formula	space group	theory	volume [Å³/atom]
Sn5ZnSe5Te	#25	SevenNet-l3i5 (machine-learned potential)	28.2